Calculated properties

| formula | space group | case | method | remark | result |
|---|---|---|---|---|---|
| a-In–Ga–Zn–O with cation ratio In:Ga:Zn = 10:1:1 | - | 11 O atoms (those within 4 Å of the defect) at an O vacancy (charge 0; the missing O was bonded to 2 In and 1 Ga; nearest metals In at 1.7 Å, Ga at 1.8 Å, In at 2.6 Å, Zn at 3.7 Å and Ga at 3.8 Å) | DFT-r2SCAN | not checked against measurements; a learned potential made the glass | average initial-state O 1s core-level binding energy shift relative to the same atoms in the defect-free structure 0.02 eV |
| antipolar orthorhombic (Pbca) HfO2 with La on 12.5% of the cation sites and compensating vacancies on 3.12% of the O sites, with the dopants filling adjacent cation planes in turn, normal to the polar phase's a axis | - | no external stress, supercell composition Hf28La4O62 | r2SCAN+rVV10 | not checked against measurements | smallest pseudocubic lattice constant 5.060 Å; intermediate edge length of the pseudocubic cell 5.124 Å; longest pseudocubic lattice parameter 5.299 Å |
| reaction Co(tmeda)Cl2* + BH2* → Co(tmeda)Cl* + BH2Cl* on Co(0001) | - | tmeda: tetramethylethylenediamine | harmonic transition-state theory on RPBE//rev-vdW-DF2 | a bond is so stretched that an adsorbate may be little more than its pieces; the barrier may be far too high, as the path may not begin at the reactant's lowest pose; the path's real top is probably higher; only an estimate, as no saddle converged; further bonds break past the saddle | log10 k_fwd (s⁻¹ per site, unit coverages) at 200 °C -7.9; log10 k_fwd (s⁻¹ per site, unit coverages) at 300 °C -4.4; log10 k_fwd (s⁻¹ per site, unit coverages) at 400 °C -1.9 |
| amorphous GeSe network | - | reaction Ge-Ge + HF → Ge-F + H-Ge of one molecule with one Ge-Ge bond, single reaction site chosen for low ETS, 2.59 Å bond, first shell of attacked Ge: 2 Se and 1 Ge, of leaving Ge: 3 Se and 1 Ge, θ at the leaving atom = 107°, 116° and 122° relative to the bond | PBE0-D3(BJ) on r2SCAN+rVV10 geometries | a learned potential made the glass | computed zone-center band gap of the bare supercell before adding the molecule 1.97 eV; computed cell bandgap at the Γ point with the molecule adjacent, prior to reaction 1.93 eV; computed supercell bandgap at the Γ point in the transition state 1.93 eV; computed band gap Eg of the simulation cell (Γ point, product) 1.95 eV |
| N dopant at the O site of amorphous Ga-Zn-O with cation ratio Ga:Zn = 2:1 | - | O site, d(O–Ga) = 1.82, 1.95 Å and d(O–Zn) = 1.98 Å in the pristine structure, EF = E_CBM, chemical potentials from ½N2 and ½O2 | DFT-HSE06 | a learned potential made the glass; not checked against measurements, and a related check on crystals missed; a single hole may be bound too weakly; one site in one model | E_f (q = 0) 4.33 eV |
| the aqueous cleavage of the Si-Si bond of Si(OH)3-SiH2CH3 (a cluster model of carbon-doped silicon) by F⁻ | - | 3 further explicit waters, etchant at 1 mol/L, an alternative to the lowest path found, associative path | DLPNO-CCSD(T)/CBS//B3LYP-D4 plus ωB97M-V/SMD solvation | this method missed its lab check | Gibbs free energy barrier at 25 °C (largest rise from the reactants or any preceding minimum) 76.3 kJ/mol |
| a-In–Ga–Zn–O with cation ratio In:Ga:Zn = 4:1:1 | - | O atom (bonded to 2 In, 1 Ga and 1 Zn at 1.89 to 2.35 Å), quenched sample no. 5, free of defects | LAK on r2SCAN geometries | such values missed their lab check; a learned potential made the glass | ¹⁷O quadrupolar coupling constant C_Q -1.23 MHz |
| Ir(111)-(2×2)-O (θ = 1/4, fcc sites) | - | Br atom (bonded to Si, and to Ir of the surface; one of 3 alike) of intact adsorbed SiBr4, θ = 0.98 nm⁻² | RPBE ΔSCF on r2SCAN+rVV10 geometries | its lab check passed, but had no case like this; at best metastable, as a reacted form is lower | Br 3d5/2 BE (vs. EF, one-point calibration to experiment) 68.75 eV |
| amorphous form of Ga2O3 | - | O atom (bonded to 3 Ga; 3.22 Å from the defect) at an O vacancy (charge +2; the missing O was bonded to 4 Ga; nearest metals Ga at 2.1 Å, Ga at 2.2 Å, Ga at 2.3 Å, Ga at 2.5 Å and Ga at 3.4 Å) | DFT-r2SCAN | not checked against measurements; a learned potential made the glass; without the cell's charged background, about 0.2 eV higher per unit of positive charge; with the core hole its sign may differ | initial-state O 1s core-level binding energy shift relative to the O average in the defect-free film 0.67 eV; O 1s BE shift (initial state only, same atom, defective minus pristine) 0.30 eV |
| Ca-Hf co-doped wurtzite Al0.75Sc0.25N with 8.33% Ca and 8.33% Hf on the cation sites | - | zero external stress, single Al28Sc12Hf4Ca4N48 SQS cell, concerted ferroelectric switching via layered hexagonal geometry | DFT-r2SCAN | the same calculation in r2SCAN+rVV10 missed its lab check; real films switch at far lower fields | intrinsic switching field from the maximum slope of the energy path, forward 12.6 MV/cm; Ec (intrinsic, max. path slope, backward) 11.6 MV/cm |
| non-crystalline Ga-Zn oxide of metal composition Ga:Zn = 5:1 | - | O atom (bonded to 2 Ga and 1 Zn; 2.69 Å from the defect) at an O vacancy holding two H (charge 0; as two H on metals; the missing O was bonded to 2 Ga and 1 Zn; nearest metals Ga at 1.7 Å, Ga at 1.9 Å, Zn at 2.0 Å, Ga at 3.0 Å and Ga at 3.2 Å) | HSE06 on r2SCAN geometries | such values missed their lab check; a learned potential made the glass | ¹⁷O quadrupolar coupling constant C_Q 5.63 MHz |
| a-In–Ga–Zn–O with cation ratio In:Ga:Zn = 2:1:3 | - | quenched sample no. 5, free of defects | LAK ΔSCF on r2SCAN geometries | such values missed their lab check; a learned potential made the glass | shift in mean XPS binding energy difference (O 1s − In 3d), referenced to crystalline In2O3 0.12 eV; change in mean [BE(O 1s) − BE(Ga 2p)] vs. crystalline β-Ga2O3 -0.20 eV; shift in mean XPS binding energy difference (O 1s − Zn 2p), referenced to crystalline ZnO -0.36 eV |
| clean Ge(100)-p(2×2) with buckled dimers | - | C atom (bonded to 3 H and N; one of 6 alike) of intact adsorbed ZrCp(NMe2)3, θ = 0.78 nm⁻² | PBEsol ΔSCF on r2SCAN+rVV10 geometries | not checked against measurements | C 1s core-level shift relative to C bonded to 3 H and N in gas-phase ZrCp(NMe2)3 -0.19 eV |
| 1T-HfS2 | P-3m1 | interstitial Pt | r2SCAN+rVV10 | this charge state isn't settled | Bader charge on Pt for defect charge state q = +2 0.36 e |
| GaN (gallium mononitride) | - | Si–N defect pair (Si_{Ga}–N_{i}), charge +1, spin 1/2, about Cs symmetry, nucleus: Ga with 4 N at 1.93 to 1.95 Å, 4.55 Å from the atom with the most spin, mean of 2 alike | r2SCAN on HSE06 geometries | the isotropic part lacks core polarization; in a test radical the isotropic part was over 25% off the all-electron value | ⁶⁹Ga isotropic hyperfine coupling 8.26 MHz; ⁶⁹Ga anisotropic hyperfine parameter b (A∥ = a + 2b) 1.69 MHz |
| BeSe (beryllium selenide) | F-43m, no. 216 | cleavage along the (100) plane, stepped cleavage surface, 5.17 Å × 5.17 Å surface cell | HSE06 on r2SCAN geometries | not checked against measurements; may depend on the slab's thickness | relaxed W_sep (two-surface total, lowest-energy r2SCAN geometry found) 1.856 J/m^2 |